Calculated properties

- C18H30F2O2P2 (P-1): r2SCAN+rVV10 average Bader volume per C atom 9.3 Å³, average Bader volume per H atom 6.4 Å³, average Bader volume per P atom 15.7 Å³, average Bader volume per O atom 16.7 Å³, average Bader volume per F atom 14.5 Å³
- BaCu2GeS4 (I222): DFT-r2SCAN average Bader volume per Ba atom 27.0 Å³, average Bader volume per Cu atom 16.4 Å³, average Bader volume per Ge atom 12.7 Å³, average Bader volume per S atom 27.8 Å³
- C7H7N5O3 (P-1): r2SCAN+rVV10 average Bader volume per C atom 6.1 Å³, average Bader volume per H atom 3.5 Å³, average Bader volume per O atom 16.3 Å³, average Bader volume per N atom 13.1 Å³
- LiAc2BiO6 (P21/c): DFT-r2SCAN average Bader volume per Li atom 3.2 Å³, average Bader volume per Bi atom 11.9 Å³, average Bader volume per Ac atom 21.2 Å³, average Bader volume per O atom 14.3 Å³
- KSrBi (Pnma): r2SCAN+rVV10 average Bader volume per K atom 25.5 Å³, average Bader volume per Sr atom 24.8 Å³, average Bader volume per Bi atom 72.7 Å³
- Ca6P3F (Cmc21): r2SCAN+rVV10 average Bader volume per Ca atom 16.7 Å³, average Bader volume per P atom 46.9 Å³, average Bader volume per F atom 17.2 Å³
- SrY12Ni6 (Im-3): DFT-r2SCAN average Bader volume per Y atom 25.2 Å³, average Bader volume per Sr atom 26.9 Å³, average Bader volume per Ni atom 28.2 Å³
- NiPt3 (R-3m): DFT-r2SCAN average Bader volume per Ni atom 10.3 Å³, average Bader volume per Pt atom 15.8 Å³
- Rh3Cu2Sb (P-3m1): DFT-r2SCAN average Bader volume per Rh atom 15.7 Å³, average Bader volume per Cu atom 10.9 Å³, average Bader volume per Sb atom 15.1 Å³
- YMoC2 (Pnma): DFT-r2SCAN average Bader volume per Y atom 12.8 Å³, average Bader volume per Mo atom 12.7 Å³, average Bader volume per C atom 13.3 Å³
- EuYPb6 (P4/mmm): DFT-r2SCAN average Bader volume per Eu atom 21.7 Å³, average Bader volume per Y atom 18.9 Å³, average Bader volume per Pb atom 32.3 Å³
- C14H16CuN6S2 (Cmc21): r2SCAN+rVV10 average Bader volume per Cu atom 10.4 Å³, average Bader volume per C atom 10.5 Å³, average Bader volume per N atom 14.5 Å³, average Bader volume per H atom 6.2 Å³, average Bader volume per S atom 29.3 Å³
- Sr2NiGe3 (Pmm2): DFT-r2SCAN average Bader volume per Sr atom 19.8 Å³, average Bader volume per Ni atom 20.7 Å³, average Bader volume per Ge atom 27.1 Å³
- Cu3Se4 (C2/m): DFT-r2SCAN average Bader volume per Cu atom 12.6 Å³, average Bader volume per Se atom 23.2 Å³
- Ag2Cr3TaS8 (P2/m): DFT-r2SCAN average Bader volume per Ag atom 18.5 Å³, average Bader volume per Cr atom 9.5 Å³, average Bader volume per Ta atom 11.8 Å³, average Bader volume per S atom 23.9 Å³
- ScCoRhIn (F-43m): DFT-r2SCAN average Bader volume per Sc atom 10.1 Å³, average Bader volume per Co atom 15.5 Å³, average Bader volume per Rh atom 20.9 Å³, average Bader volume per In atom 17.2 Å³